First-principles data

| compound | symmetry | case | theory | remark | result |
|---|---|---|---|---|---|
| AsCsK2O4 | I-42m | - | r²SCAN | - | lowest optical phonon at the zone centre (negative if imaginary) 51.39 cm⁻¹; mean electronic relative permittivity 2.546; long-wavelength refractive index (mean over directions) 1.596; birefringence (extraordinary less ordinary index) 0.000 |
| Ag4CoSn | C2/m | - | LDA | - | magnetic moment 0.23 μB/atom |
| S3SeTe4W4 | Pm | - | r²SCAN+rVV10 | - | mean distance from S to its 3 nearest neighbours 2.431 Å; mean distance from Se to its 3 nearest neighbours 2.549 Å |
| Al3As3BiIn | Pm | - | PBEsol | - | lowest optical phonon at the zone centre (negative if imaginary) 35.16 cm⁻¹ |
| BaSr2Sc3Sn3H3 | R32 | - | r²SCAN | - | volume 24.3 Å³/atom |
| Co2DyTi2 | I4/mmm | +1.5% uniaxial strain along [100], other dimensions held | PBEsol | doubtful | density of states within about 0.2 eV of the Fermi level 2.417 states/eV per atom; energy relative to the unstrained cell 2.280 meV/atom |
| CuO3V | Cmcm | - | PBEsol | without LO-TO splitting | highest zone-center phonon 985 cm-1 |
| ReTa2V3 | R-3m | - | PBEsol | - | volume 15.0 Å³/atom |
| BiBrCa4Te2 | I4/mmm | - | PBEsol0 | without LO-TO splitting | highest zone-center phonon 187 cm-1 |
| Nb2Ru | P-3m1 | - | r²SCAN | - | volume 16.4 Å³/atom |
| GeTaTi | I4/mmm | - | HSE12s | - | calculated band gap 0.00 eV |
| ordered Ga0.5Al0.5N | P4/mmm | +1.5% uniaxial strain along [100] | AM05 | - | calculated smallest direct gap 1.976 eV |